Simulation summary

Ca2BO3F (Pnma), ion: F, by: vacancy, directions: 1 | a learned potential (on structures that it relaxed and DFT didn't) | E_m(V_F) along the lowest-barrier path (MLIP): 0.74 eV